* WTaSe₂Te₂ [P3m1], neutral Se-on-Te antisite defect (site 4 of 4), supercell size: 36 atoms: DFT-r2SCAN density of states within about 0.4 eV of the Fermi energy 0.392 states/eV per atom
* SnPdSe₄ [C2/m]: r²SCAN+D3(BJ) a 11.59 angstrom, lattice parameter b 3.781 angstrom, c lattice constant 6.477 angstrom
* ordered CuIn₀.₅Al₀.₅O₂ [Pmma], Pb on the Cu site (site 1 of 2), 1/8 substitution: r²SCAN+SOC (remark: doubtful: it includes the strain energy of another functional's geometry) ΔE_sub 1.31 eV
* avogadrite (KBF4) [Pnma], (001) surface, 10.5 Å film: DFT-PBEsol surface formation energy 0.13 J/m2
* Y2SiSe [I41/amd]: DFT-r2SCAN density of states within about 0.2 eV of the Fermi energy 0.141 states/eV per atom
* NpOS [P4/nmm]: TM (remark: doubtful) density of states within about 0.2 eV of the Fermi energy 1.039 states/eV per atom, spin polarization near E_F 99.99 %
* In₅NiY₃, (101̄0) thin film, roughly 13 angstroms thick, using the ordered phase's crystallographic axes, outermost indium atoms replaced by gallium: DFT-HSE06 work function φ 3.60 eV
* (0 0 1)-oriented Zr₂O surface [P4₂/mnm], 9.8 Å thick film: vdW-DF3-opt2 work function φ 3.60 eV